Computed values

With RPBE//r2SCAN+rVV10, we obtain for the reaction F(g) → F(surface) on Ru(0001) + 7.9 F/nm² (adsorbed on the bare surface) (periodic surface cell, 0.76 nm² in area) (remark: r2SCAN+rVV10 missed its lab check) a mean reaction energy between zero coverage and this coverage of -3.65 eV.

With ωB97X-D3(BJ), we obtain for the pre-abstraction complex for RhCl(CO)2 + SiCl3 → Rh(CO)2 + SiCl4 (gas phase) (S = 1/2) a Rh–Cl separation for the bond that undergoes scission in the reaction of 2.26 Å, a bond order (Mayer) of the Rh–Cl bond broken on going from reactants to products of 0.95, a r_Si–Cl (bond formed during the reaction) of 3.16 Å and a Mayer bond order (MBO) of the Si–Cl bond created during the reaction of 0.03.

Calculations on the reaction Si-C + NH3 → Si-NH2 + H-C of one molecule with one Si-C bond in hydrogen-free a-SiOC containing 9 at.% carbon (Si42C10O64 cell) (at one 1.96 Å bond picked for a low product, with the attacked Si bonded to 3 O and 1 C, and the leaving C to 4 Si at angles of 105°, 106° and 127° to the bond) with r2SCAN+rVV10 (remark: barely checked against measurements; the glass is a bond-switching model; other bonds change too; probably about 0.2 eV too low, to judge by coupled cluster on molecules; the highest of 3 saddles; includes the molecule's move from another atom, where it may react more easily; a higher saddle may lie on the way) yield an activation energy E_a from the lowest-energy pre-reaction state at the bond of 2.20 eV.

With r2SCAN on r2SCAN+rVV10 geometries, we obtain for intact adsorbed AlMe2Cl on hydroxylated α-cristobalite SiO2(101) (single silanols, 4.9 OH/nm²) (adsorbate coverage of 0.61 per nm²) a change in the vacuum energy level from the adsorbate-free to the adsorbate-covered surface of 0.23 eV.